a film of crystalline Cu on a-ZrO2, with 4.5 interfacial O atoms per nm² was studied in DFT-r2SCAN (remark: a learned potential made the glass), where its work function of the separated electrode equals 6.058 eV and its ideal work of separation with unrelaxed surfaces equals 2.781 J m⁻². Within DFT-r2SCAN, NbTa on amorphous HfSiO4 (remark: a learned potential made the glass) is found to have a work function of the separated electrode of 3.714 eV and an ideal work of separation with unrelaxed surfaces of 2.151 J m⁻². a film of MoRu on a-HfO2 was studied in DFT-r2SCAN (remark: a learned potential made the glass), where its work function of the separated electrode equals 4.166 eV and its ideal work of separation with unrelaxed surfaces equals 2.487 J m⁻². Within DFT-r2SCAN, a film of crystalline VWN2 on a-ZrO2 (remark: a learned potential made the glass) is found to have a work function of the separated electrode of 3.543 eV and an ideal work of separation with unrelaxed surfaces of 2.337 J m⁻². Within DFT-r2SCAN, a film of crystalline Mo3Ti on a-HfO2 (remark: a learned potential made the glass) is found to have a work function of the separated electrode of 4.503 eV and an ideal work of separation with unrelaxed surfaces of 2.827 J m⁻². a film of largely disordered CuZr on a-ZrO2, with 4.5 interfacial O atoms per nm² was studied in DFT-r2SCAN (remark: a learned potential made the glass), where its work function of the separated electrode equals 3.806 eV. largely disordered Au3Al on amorphous Al2O3 with 4.5 O/nm² between them was studied in DFT-r2SCAN (remark: a learned potential made the glass), where its work function of the separated electrode equals 5.641 eV. a film of AlSn on a-ZrO2 was studied in DFT-r2SCAN (remark: a learned potential made the glass), where its work function of the separated electrode equals 4.164 eV and its ideal work of separation with unrelaxed surfaces equals 1.630 J m⁻². a film of Mo3Zn on a-ZrO2 was studied in DFT-r2SCAN (remark: a learned potential made the glass), where its work function of the separated electrode equals 4.050 eV and its ideal work of separation with unrelaxed surfaces equals 2.040 J m⁻². Within DFT-r2SCAN, crystalline PtW on amorphous HfSiO4 with 4.5 O/nm² between them (remark: a learned potential made the glass) is found to have a work function of the separated electrode of 5.664 eV and an ideal work of separation with unrelaxed surfaces of 1.543 J m⁻². a film of Pd3Tl on a-Al2O3 was studied in DFT-r2SCAN (remark: a learned potential made the glass), where its work function of the separated electrode equals 4.324 eV and its ideal work of separation with unrelaxed surfaces equals 0.610 J m⁻². a film of crystalline Re3Zr on a-ZrO2, with 4.5 interfacial O atoms per nm² was studied in DFT-r2SCAN (remark: a learned potential made the glass), where its work function of the separated electrode equals 4.816 eV and its ideal work of separation with unrelaxed surfaces equals 4.039 J m⁻².